Calculated properties

[r2SCAN] V4Cr3Rh (P4/mmm): formation energy from the elements = -0.2 eV/atom
[r2SCAN] monoclinic Y2Zr3Ga4 intermetallic (P21/c, No. 14): formation energy from the elements = -0.7 eV/atom